Computed values

1. NbW₃Se₂Te₆ in Pm, two-dimensional crystal, thickness of 2 layers: r²SCAN+rVV10 mean density of states in a window of roughly ±0.2 eV centred on EF 0.240 states/eV per atom
2. ZnAg3 in P63/mmc, (0001) surface, 4.6 Å film: r2SCAN E_surf 0.83 J m⁻²
3. ordered Hf₀.₅Zr₀.₅S₁.₅Se₀.₅ in P3m1, substitutional Bi on the Se site (BiSe), 1 of 4 replaced: SevenNet-l3i5+D3(BJ) (machine-learned potential) substitutional energy 2.77 eV
4. In₂NAs in Pmn2₁, (100) surface, 5.8 Å slab: PBE+D3(BJ) (remark: doubtful: it includes the strain energy of another functional's geometry) E_surf 0.73 J m⁻²